Simulation summary

Formula, Symmetry, System, Theory, Remark, Result, observed
monoclinic Pd5In, "C2/m, No. 12", -, r2SCAN+SOC, -, calculated band-gap energy 0.00 eV, -
CsCdGaP2, C2/m, -, WC, -, conduction-band effective mass 0.15 m_0, -
monoclinic TlInCl6, "C2, No. 5", (001)-plane biaxial strain: -1.2%, rev-vdW-DF2, doubtful, direction-averaged hole mass m_h (harmonic mean) 2.362 m_0, -
tetragonal BaMnSb, "P4/nmm, No. 129", -, hybrid DFT (HSE06), not the ground state, electronic DOS in a window of about ±0.2 eV centered on the Fermi energy 0.243 states/eV per atom; degree of spin polarisation around E_F -76.08 %; maximum local spin moment 4.180 μB, -
hexagonal lead telluride, "P6_3/mmc, No. 194", uniaxially strained by +2% along [0001], hybrid DFT (HSE06), -, "calculated smallest valence-to-conduction band gap at the same k-point 0.629 eV; median photon energy hν for optical transitions 2.953 eV; strain energy per atom 2.239 meV atom⁻¹; σ (uniaxial, tension positive) 1.043 GPa", "unstrained PbTe (rocksalt, Fm-3m): smallest direct gap = 0.32 eV (300 K)"
tetragonal SrMg2Cu2, "I4/mmm, No. 139", -, DFT (r2SCAN), -, c33 73.79 GPa; c44 22.93 GPa; Voigt-Reuss-Hill Poisson ratio ν_VRH 0.312; longitudinal sound speed in the polycrystalline material 4.290 km s⁻¹; transverse wave speed c_T in a polycrystalline solid 2.240 km s⁻¹; θ_D from elastic constants 266.3 K, -
NaLi2AcBi2, P-3m1, -, DFT (PBEsol), -, volume per atom 26.5 Å³/atom, -
Ag4SiGeS6, Cm, -, DD-RSH-CAM, -, calculated smallest valence-to-conduction band gap at the same k-point 2.579 eV, -
trigonal Co5Pd4Ni, "P3m1, No. 156", uniaxially strained by +2% along [1-100], DFT (r2SCAN), -, electronic DOS in a window of about ±0.2 eV centered on the Fermi energy 0.849 states/eV per atom; degree of spin polarisation around E_F -69.14 %; maximum local spin moment 2.125 μB, -
orthorhombic Pd6CoAl2, "Fmmm, No. 69", -, DFT (r2SCAN), not the ground state, volume per atom 14.2 Å³/atom, -
rhombohedral InSc2Al4N7, "R3m, No. 160", -, r2SCAN-L, -, conduction-band effective mass 0.42 m_0, -
Rb2PbCd2Se4, C2/m, -, DFT (r2SCAN), -, lattice parameter along the a axis 16.63 Å; b-axis lattice constant 4.405 Å; length of lattice vector c 8.240 Å; theoretical density 5.360 g/cm^3; average nearest-neighbor distance 2.884 Å; lattice parameter β (conventional cell) 109.4 °, -
monoclinic Cs3RbGa4H4, "Pm, No. 6", -, DFT (PBEsol), -, volume per atom 32.7 Å³/atom, -
trigonal Hf2Au4Cd3, "P-3m1, No. 164", -, DFT (r2SCAN), -, bulk modulus B 124 GPa, -
orthorhombic Cs2MgCoAg2S4, "C222, No. 21", -, DFT (PBEsol), -, conduction-band effective mass 0.89 m_0, -
trigonal Mg3Pd4Al2, "P-3m1, No. 164", -, r2SCAN-L, -, E_form -0.68 eV/atom, -
monoclinic CuAgZnSiSe2Te2, "C2, No. 5", -, hybrid DFT (HSE06), -, volume per atom 25.6 Å³/atom, -
rhombohedral Mn3Cr5Fe3Si5, "R3m, No. 160", (0001)-plane biaxial strain: +3%, DFT (PBEsol), doubtful, net magnetization 0.01 μB/atom, -
tetragonal chromium nitride, "I4/mmm, No. 139", (110)-plane biaxial strain: +2%, optB86b-vdW, -, net magnetization 0.00 μB/atom, -
orthorhombic carbon diselenide, "Pnma, No. 62", -, HSE06+D3, -, conduction-band effective mass 1.33 m_0, -
hexagonal Al3Y3AgCuIn, "P-6, No. 174", -, DFT (r2SCAN), -, E_form -0.52 eV/atom, -
orthorhombic FePtNi4, "Cmmm, No. 65", (100)-plane biaxial strain: +1.5%, DFT (r2SCAN), -, volume per atom 11.8 Å³/atom, -
tetragonal Nb2Co2GaBi, "I-42d, No. 122", -, hybrid DFT (HSE06), -, volume per atom 16.6 Å³/atom, -
trigonal In7GaN5As3, "P3m1, No. 156", -, DFT (r2SCAN), -, volume per atom 19.2 Å³/atom, -
triclinic As5P3, "P1, No. 1", "ordered, space group P1, 42% unlike pairs", HSE06+D3(BJ), -, calculated band-gap energy 0.34 eV, -
monoclinic GeH2I2, "C2/m, No. 12", -, r2SCAN+rVV10, -, volume per atom 27.8 Å³/atom, -
tetragonal Ti4Mn3Pd, "P4/mmm, No. 123", -, DFT (PBEsol), -, net magnetization 0.05 μB/atom, -
rhombohedral Mg2Zn3SSe4, "R3m, No. 160", -, hybrid DFT (HSE06), -, calculated band-gap energy 2.74 eV, -
tetragonal Au3Mg4, "I4/mmm, No. 139", "(110) biaxial strain, ε_∥ = +3.6%, ε_⊥ = 0", DFT (PBEsol), -, electronic DOS in a window of about ±0.2 eV centered on the Fermi energy 0.324 states/eV per atom; strain energy per atom 23.70 meV atom⁻¹; average of the two in-plane principal stresses (tension taken as positive) 5.217 GPa, -
Y3AgO, P4/mbm, -, DFT (PBEsol), -, calculated band-gap energy 0.00 eV, -
orthorhombic HfTaW6S12Se4, "Imm2, No. 44", at 0.5 GPa, r2SCAN+D3(BJ), -, lattice parameter along the a axis 3.247 Å; b-axis lattice constant 49.83 Å; length of lattice vector c 5.621 Å; theoretical density 7.901 g/cm^3; average nearest-neighbor distance 2.455 Å; shortest center-to-vertex distance in the Se coordination polyhedron 2.548 Å, -
Ga2STe2, Imm2, -, HSEsol, -, calculated smallest valence-to-conduction band gap at the same k-point 2.298 eV; direction-averaged hole mass m_h (harmonic mean) 0.377 m_0, -